Calculations on a surface Ru atom (bonded to 9 Ru, and to 2 C and Ru of the adsorbate; level with the adsorbate-free surface's top heavy atom) beside reacted tricarbonyl(1,3-cyclohexadiene)ruthenium (split into C8H8O2Ru (on Ru) and CO (on Ru)) on bare Ru(0001) slab (coverage 0.99 per nm²) with r²SCAN on r²SCAN+rVV10 geometries (remark: other products may be lower) yield a net Bader charge of the ruthenium atom in the ground state of 0.11 e and an atoms-in-molecules (AIM) charge on Ru with the core vacancy present and its charge counted of -0.20 e.